{"formula": "hexagonal nickel platinum arsenide (Ni2Pt2As5)", "sg": "P-6m2, no. 187", "xc": "r²SCAN", "net magnetic moment μ [μ_B/atom]": 0.00}
{"formula": "Mo2SeS3", "sg": "Pnma", "case": "interstitial H", "xc": "r²SCAN+rVV10, against HSE06's band edges", "E_C − E_D [eV]": 0.43, "acceptor ionization energy ΔE_A from the valence band edge [eV]": 1.12, "deepest defect transition level, from the nearer of the VBM and CBM [eV]": 0.43, "H⁺ interstitial formation energy at the valence band edge [eV]": 1.25}
{"formula": "tetragonal Ni-Pd compound Ni5Pd4", "sg": "I4/mmm, no. 139", "xc": "r²SCAN", "atomic volume [Å^3/atom]": 12.7}
{"formula": "TiNbV2O9F", "sg": "P4/n", "case": "(001) surface", "xc": "r²SCAN+U+rVV10", "valence band maximum below the vacuum level [eV]": 8.89}
{"formula": "monoclinic LiAg3Mg4Zn4Al4O16", "sg": "C2/m, no. 12", "xc": "r²SCAN", "atomic volume [Å^3/atom]": 10.3}
{"formula": "monoclinic MnIn23As8Se23Br", "sg": "Cm, no. 8", "xc": "r²SCAN+rVV10", "remark": "the magnetic order is undecided", "net magnetic moment μ [μ_B/atom]": 0.00}
{"formula": "hexagonal vanadium boride (V4B11)", "sg": "P6/mmm, no. 191", "xc": "r²SCAN", "atomic volume [Å^3/atom]": 7.5}
{"formula": "monoclinic nickel cobalt oxide (Ni9Co2O12)", "sg": "C2/m, no. 12", "xc": "r²SCAN+U", "E_form [eV atom⁻¹]": -1.18}
{"formula": "orthorhombic In16SnSe7S16", "sg": "Cmm2, no. 35", "xc": "HSEsol", "bandgap calculated with spin–orbit coupling (SOC) [eV]": 1.84, "ρ [g/cc]": 4.19, "energy above the convex hull of competing phases [meV per atom]": 81}
{"formula": "monoclinic Y4As2Se3", "sg": "C2/m, no. 12", "xc": "r²SCAN", "ρ [g/cc]": 5.05, "energy above the convex hull of competing phases [meV per atom]": 72, "E_coh per atom [eV atom⁻¹]": 5.27}
{"formula": "TaW2Mo", "sg": "P1", "case": "(011) surface", "xc": "r²SCAN", "specific surface energy [J/m^2]": 3.61}
{"formula": "monoclinic CdSnO2(OH)2", "sg": "C2/m, no. 12", "xc": "r²SCAN+rVV10", "theoretical band gap [eV]": 2.36}
{"formula": "W3P", "sg": "P4/nmm", "case": "(001) surface", "xc": "r²SCAN", "specific surface energy [J/m^2]": 0.84}
{"formula": "Sc2ReSi2", "sg": "Immm", "xc": "r²SCAN", "ρ [g/cc]": 6.46, "energy above the convex hull of competing phases [meV per atom]": 44, "E_coh per atom [eV atom⁻¹]": 5.71, "density of states at the Fermi energy [per eV per atom]": 0.61}
{"formula": "orthorhombic yttrium nickel silicide (YNiSi2)", "sg": "Cmcm, no. 63", "xc": "r²SCAN+rVV10", "ρ [g/cc]": 5.28, "energy above the convex hull of competing phases [meV per atom]": -30, "E_coh per atom [eV atom⁻¹]": 5.61, "density of states at the Fermi energy [per eV per atom]": 0.34}
{"formula": "monoclinic β-MoO3 (001)", "xc": "r²SCAN+U", "specific surface energy [J/m^2]": 0.28}
{"formula": "TmMg7B16", "sg": "P6/mmm", "xc": "PBEsol", "atomic volume [Å^3/atom]": 9.7}
{"formula": "FeIr4B2", "sg": "P-3m1", "xc": "r²SCAN", "bulk modulus B [GPa]": 293}
{"formula": "tetragonal terbium yttrium arsenide (TbYAs2)", "sg": "P4/mmm, no. 123", "xc": "r²SCAN+rVV10", "atomic volume [Å^3/atom]": 24.5}
{"formula": "cubic Hf-Co-Zn compound HfCo2Zn", "sg": "Fm-3m, no. 225", "xc": "r²SCAN", "ρ [g/cc]": 11.07, "energy above the convex hull of competing phases [meV per atom]": -4, "E_coh per atom [eV atom⁻¹]": 4.57, "density of states at the Fermi energy [per eV per atom]": 0.43}
{"formula": "monoclinic actinium telluride (AcTe2)", "sg": "P21/c, no. 14", "case": "(11-1) face", "xc": "r²SCAN+rVV10", "specific surface energy [J/m^2]": 0.66}
{"formula": "hexagonal Sc-Zr-Nb-Al compound Sc4ZrNb3Al6", "sg": "P6mm, no. 183", "xc": "r²SCAN", "atomic volume [Å^3/atom]": 18.6}
{"formula": "RbCu2VSe2S2", "sg": "Ama2", "case": "elements: metals", "xc": "r²SCAN", "remark": "another defect is cheaper", "ΔE for the lowest-energy site swap of two unlike atoms [eV]": 2.30}
{"formula": "rhombohedral magnesium gallium telluride (MgGa2Te4)", "sg": "R-3m, no. 166", "xc": "r²SCAN+rVV10", "atomic volume [Å^3/atom]": 30.7}
{"formula": "rhombohedral Zn3Ge5Re4O6N10 (10-14)", "sg": "R3m, no. 160", "xc": "PBEsol", "remark": "may be polar", "specific surface energy [J/m^2]": 1.72}
{"formula": "orthorhombic zirconium selenide (ZrSe5)", "sg": "Cmcm, no. 63", "xc": "rev-vdW-DF2", "E_form [eV atom⁻¹]": -0.71}
{"formula": "monoclinic Ga(OH)2Cl", "sg": "C2/c, no. 15", "xc": "HSE06", "theoretical minimum direct band gap [eV]": 6.18, "bandgap calculated with spin–orbit coupling (SOC) [eV]": 6.11}
{"formula": "rhombohedral PdSiO3", "sg": "R-3, no. 148", "xc": "r²SCAN", "E_form [eV atom⁻¹]": -1.92}
{"formula": "monoclinic V-Ni-Cu-Zn compound V3Ni9Cu2Zn2", "sg": "P21/m, no. 11", "xc": "r²SCAN", "E_form [eV atom⁻¹]": -0.17}
{"formula": "Ta2InC", "sg": "P63/mmc", "xc": "r²SCAN", "ρ [g/cc]": 12.67, "energy above the convex hull of competing phases [meV per atom]": 32, "E_coh per atom [eV atom⁻¹]": 6.97, "density of states at the Fermi energy [per eV per atom]": 0.34}
{"formula": "Mo4InB4", "sg": "Pmmn", "xc": "r²SCAN", "E_form [eV atom⁻¹]": -0.40}
{"formula": "tetragonal Ba5Ge3O", "sg": "P4/ncc, no. 130", "xc": "HSE06", "theoretical band gap [eV]": 0.00}